Ta3Ru2Al (P4/mmm), (110) surface, 6.3 Å film; DFT-HSE06; work function 4.61 eV
monoclinic magnesium tungstate (C2/c), nanosheet, 2 monolayers; rev-vdW-DF2; me* 2.11 m_e
tetragonal Ga₅ZnSc (P4/mmm), neutral gallium on the zinc site, 28-atom supercell; DFT-r2SCAN; D(E) averaged from about 0.4 eV below to about 0.4 eV above EF 0.342 states/eV per atom
hR24-tungsten triboride (R3̄m); DFT-r2SCAN; calculated bandgap energy 0.00 eV
orthorhombic sodium peroxide (010) (Immm), 9.7 Å slab; DFT-HSE06; calculated minimum direct energy gap 3.021 eV
tetragonal Ga₈Ru₅CoFe₂ (I4/mmm); DFT-r2SCAN (remark: doubtful); D(E) averaged from about 0.4 eV below to about 0.4 eV above EF 0.572 states/eV per atom; spin polarization ratio near the Fermi energy -20.72 %; maximum atom-resolved spin moment 2.418 μ_B; alloy formation enthalpy from the P4/mmm parent compounds FeCo₃Ga₄ and FeRu₃Ga₄ 3.499 meV/atom
hexagonal Al₃RhMg₃Si₂ (P6̄2m); PET-MAD-S 1.6 (machine-learned potential); ΔHf -0.35 eV atom⁻¹
Ti3Ru2 (P4/mmm); r²SCAN+D3(BJ)-ATM; D(E) averaged from about 0.2 eV below to about 0.2 eV above EF 0.568 states/eV per atom